Calculations on Mg2YAg3 (P4/mmm) with HSE12s yield a lowest optical phonon at the zone centre (negative if imaginary) of 67.78 cm⁻¹.
Calculations on SrCaAuAg (#216) with HSE06 hybrid DFT yield a lowest optical phonon at the zone centre (negative if imaginary) of 44.62 cm⁻¹.
Calculations on CsK2Cl3 (#164) (in the unit cell of CsK2Br3) with HSE06 hybrid DFT yield a lowest optical phonon at the zone centre (negative if imaginary) of 35.73 cm⁻¹.
Calculations on CsNaCl2 (#129) with DFT (PBEsol) yield a lowest optical phonon at the zone centre (negative if imaginary) of 27.28 cm⁻¹, a mean electronic relative permittivity of 2.497, a long-wavelength refractive index (mean over directions) of 1.580 and a birefringence (extraordinary less ordinary index) of 0.004.
With r2SCAN+D3(BJ), we obtain for Au2AsPSe8 (#1) a lowest optical phonon at the zone centre (negative if imaginary) of 37.01 cm⁻¹.
With MACE-MPA-0 (machine-learned potential), we obtain for CaRuCuSi2 (#119) a lowest optical phonon at the zone centre (negative if imaginary) of 133.4 cm⁻¹.
Calculations on Zn4S3Te (#38) with PET-MAD-S 1.6 (machine-learned potential) yield a lowest optical phonon at the zone centre (negative if imaginary) of 53.97 cm⁻¹.
With DFT (PBEsol), we obtain for L12 Mn3Ge (#221) a lowest optical phonon at the zone centre (negative if imaginary) of 183.9 cm⁻¹.
Calculations on Nb5Mo (#123) with DFT (PBEsol) yield a lowest optical phonon at the zone centre (negative if imaginary) of 57.08 cm⁻¹.
Calculations on CaCu4P2 (#166) (under biaxial strain of +0.5% in the (0001) plane) with DFT (PBEsol) yield a lowest optical phonon at the zone centre (negative if imaginary) of 89.35 cm⁻¹.
Calculations on TiPtZn (#129) with DFT (PBEsol) yield a lowest optical phonon at the zone centre (negative if imaginary) of 75.84 cm⁻¹.
With DFT (PBEsol), we obtain for TaNbCuAl3 (#160) (uniaxially strained by -1% along [1-100]) a lowest optical phonon at the zone centre (negative if imaginary) of 122.3 cm⁻¹.
With HSE06 hybrid DFT, we obtain for Mg3Zn2O5 (#166) a lowest optical phonon at the zone centre (negative if imaginary) of 94.55 cm⁻¹.
Calculations on Lu3Sb2S (#164) with MACE-MPA-0 (machine-learned potential) yield a lowest optical phonon at the zone centre (negative if imaginary) of 59.10 cm⁻¹.
Calculations on Cd5S4Te (#119) with DFT (PBEsol) yield a lowest optical phonon at the zone centre (negative if imaginary) of 29.75 cm⁻¹, a mean lattice thermal conductivity at 300 K of 4.439 W/(m K), a lattice thermal conductivity across the c axis at 300 K of 5.172 W/(m K) and a mean lattice thermal conductivity at 300 K with a single isotope of each element of 4.545 W/(m K).
With HSE06 hybrid DFT, we obtain for Re3Si4 (#139) (pressurized to 16 GPa) a lowest optical phonon at the zone centre (negative if imaginary) of 75.98 cm⁻¹.
With DFT (PBEsol), we obtain for SrMgCu2Ga2 (#164) a lowest optical phonon at the zone centre (negative if imaginary) of 89.34 cm⁻¹, a resistivity from phonons at 300 K (in the basal plane) of 8.798 μΩ cm, a resistivity from phonons at 300 K (along c) of 94.85 μΩ cm, an electron-phonon coupling constant λ of 0.344 and an electrons' mean free path at 300 K of 10.94 nm.
Calculations on γ-TiCu (P4/nmm) (-1.2% biaxial strain in the (100) plane) with r2SCAN meta-GGA yield a lowest optical phonon at the zone centre (negative if imaginary) of 179.9 cm⁻¹.
With DFT (PBEsol), we obtain for ilmenite-type lithium niobate (#148) (strained +1.5% in shear between [1-100] and [11-20]) a lowest optical phonon at the zone centre (negative if imaginary) of 167.8 cm⁻¹.
With r2SCAN+D4, we obtain for BeCdSe2 (#115) (in the unit cell of BeZnSe2) a lowest optical phonon at the zone centre (negative if imaginary) of 67.85 cm⁻¹, a mean electronic relative permittivity of 6.230, a long-wavelength refractive index (mean over directions) of 2.496 and a birefringence (extraordinary less ordinary index) of 0.030.
Calculations on ScHf4Ti (Amm2) (-2.4% biaxial strain in the (100) plane) with r2SCAN meta-GGA yield a lowest optical phonon at the zone centre (negative if imaginary) of 89.21 cm⁻¹.
With r2SCAN meta-GGA, we obtain for MgRh2NiC (#123) (under biaxial strain of -1.6% in the (110) plane) a lowest optical phonon at the zone centre (negative if imaginary) of 51.89 cm⁻¹.
Calculations on Sb2ScAlO6 (#160) (strained +1.5% in shear between [1-100] and [0001]) with DFT (PBEsol) yield a lowest optical phonon at the zone centre (negative if imaginary) of 42.66 cm⁻¹, a mean electronic relative permittivity of 5.111 and a long-wavelength refractive index (mean over directions) of 2.261.
With rVV10, we obtain for PoCl (#12) a lowest optical phonon at the zone centre (negative if imaginary) of 29.68 cm⁻¹.